Sn2SiGeO8 (Immm) (+1% biaxial strain in the (001) plane) was studied in DFT (PBE), where its longest Ge bond length in the first coordination shell equals 2.001 Å and its strain perpendicular to the (001) plane equals -0.225 %.
Within DFT (r2SCAN), ordered Si0.125Ge0.875 (Cm) (+2% biaxial strain in the (010) plane) is found to have a longest Ge bond length in the first coordination shell of 2.512 Å and a strain perpendicular to the (010) plane of -0.667 %.
Si6Ge3CSn2 (Cm) (-1.5% biaxial strain in the (001) plane) was studied in DFT (r2SCAN), where its longest Ge bond length in the first coordination shell equals 2.409 Å and its strain perpendicular to the (001) plane equals 0.905 %.
Within DFT (PBEsol), GeSi2 (Cm) (-2% uniaxial strain along [010]) is found to have a longest Ge bond length in the first coordination shell of 2.423 Å and an average strain perpendicular to the loading direction of 0.418 %.